HISS predicts that Pd4CaP2 [P42/mnm] has an average DOS within approximately ±0.4 eV of the Fermi level of 0.400 states/eV per atom.
rVV10 gives an antimony atom occupying a niobium lattice site (Sb_Nb) in NbZr3Te8 [R-3m] (substitution level 1/4) an average DOS within approximately ±0.4 eV of the Fermi level of 0.479 states/eV per atom.
r2SCAN predicts that GaCr2C MAX phase has an average DOS within approximately ±0.4 eV of the Fermi level of 0.814 states/eV per atom.
vdW-DF3-opt1 gives a lanthanum atom occupying a niobium lattice site (La_Nb) in WC-type NbN (substitution level 1/18) an average DOS within approximately ±0.4 eV of the Fermi level of 0.237 states/eV per atom.
AM05 predicts that MgFeIr2 [P4/mmm] has an average DOS within approximately ±0.4 eV of the Fermi level of 0.927 states/eV per atom and a maximum atom-resolved spin moment of 2.022 μB.
r2SCAN gives an indium atom occupying an aluminum lattice site (In_Al) in AlAg3La [I4mm] (substitution level 1/5) an average DOS within approximately ±0.4 eV of the Fermi level of 0.686 states/eV per atom.
r²SCAN+rVV10 gives a neutral gold vacancy (Vac_Au) in AuCo2V2 [P4/mbm] (30 atoms per supercell) an average DOS within approximately ±0.4 eV of the Fermi level of 0.923 states/eV per atom.
AM05 predicts that Ti substituting for Nb in Ta5NbRh2 [P-4m2] (1 in 4) has an average DOS within approximately ±0.4 eV of the Fermi level of 0.689 states/eV per atom.
PBEsol predicts that CoNbP [Pnma] has an average DOS within approximately ±0.4 eV of the Fermi level of 0.715 states/eV per atom.
r2SCAN gives a lead atom occupying an aluminum lattice site (Pb_Al) (next to 6 Al, 2 Pt and 6 Rh) in Al6PtRh5 [C2/m] (substitution level 1/18) an average DOS within approximately ±0.4 eV of the Fermi level of 0.281 states/eV per atom.
PBEsol gives the neutral hydrogen interstitial (H_i) in NiPtBa2 [R3m] (28 atoms per supercell) an average DOS within approximately ±0.4 eV of the Fermi level of 0.857 states/eV per atom, a spin polarisation in the vicinity of the Fermi level of -1.21 %, a cell spin magnetic moment of 0.884 μB and a maximum atom-resolved spin moment of 0.151 μB.
PBEsol predicts that a neutral silicon antisite on the cobalt site (Si_Co) in Ni4Co2Hf3Si6 [C2/m] (45 atoms per supercell) has an average DOS within approximately ±0.4 eV of the Fermi level of 0.563 states/eV per atom, a spin polarisation in the vicinity of the Fermi level of -3.38 %, a cell spin magnetic moment of 1.935 μB and a maximum atom-resolved spin moment of 0.280 μB.